Calculated properties

PET-OMat-S+D3(BJ) (machine-learned potential) gives KBiSTe (R3m) a volume per atom of 31.1 Å³ per atom.

optB88-vdW predicts that lithium hydroselenide (LiHSe) (Cc) (-1.6% uniaxial deformation along [001]) has a volume per atom of 18.0 Å³ per atom.

PET-OMAD-S (machine-learned potential) predicts that W3Ta2Mo7 (Immm) has a volume per atom of 15.7 Å³ per atom.

r2SCAN meta-GGA gives CsFH (C2/m) (-0.75% uniaxial deformation along [100]) a volume per atom of 23.4 Å³ per atom.